First-principles data

DFT-LDA predicts that orthorhombic Ag₃Si (Pmm2) has a mean density of states in a window of roughly ±0.2 eV centred on E_F of 0.297 states/eV per atom and an avg. Fermi velocity v_F of 9.289 10⁵ m/s.
HISS predicts that tetragonal Fe₆ZnSi (P4/mmm) has a mean density of states in a window of roughly ±0.2 eV centred on E_F of 0.272 states/eV per atom, a spin polarization P close to the Fermi level of -10.08 % and a largest local magnetic moment (spin contribution) of 3.186 μ_B.
WC predicts that tetragonal NbPdGa (I4mm) has a mean density of states in a window of roughly ±0.2 eV centred on E_F of 0.397 states/eV per atom and an avg. Fermi velocity v_F of 4.952 10⁵ m/s.
GGA-PBEsol predicts that tetragonal Zr₂Pd₃Ag (P4mm) has a mean density of states in a window of roughly ±0.2 eV centred on E_F of 0.366 states/eV per atom, a modulus of rigidity (Hill average) of 58.50 GPa, a Hill-averaged Young's modulus of 156.5 GPa, an elastic constant C11 of 203.6 GPa, an elastic constant C12 of 154.9 GPa and an elastic constant C13 of 114.2 GPa.